Compound & System & Functional & Remark & Energy of the heaped or upright form relative to the flat-lying form [eV] \\
\hline
adsorbed Fe 4-mer on clean rutile-type TiO$_2$(110) & non-reacted adsorption configuration & rev-vdW-DF2 & the same calculation in r2SCAN+rVV10 missed its lab check; depends on the slab's thickness & 0.25 \\
a 6-atom Mg cluster on α-cristobalite SiO2(101) with 4.9 single silanols per nm² & unreacted with the surface & HSE06+D3(BJ)//r2SCAN+rVV10 & the same calculation in r2SCAN+rVV10 missed its lab check; may include a change of the surface itself; the flat form isn't level & -0.75 \\
Mg_2 on H-terminated Si(100)-(2×1), one H per dimer atom & non-reacted adsorption configuration & rev-vdW-DF2 & the same calculation in r2SCAN+rVV10 missed its lab check & 0.11 \\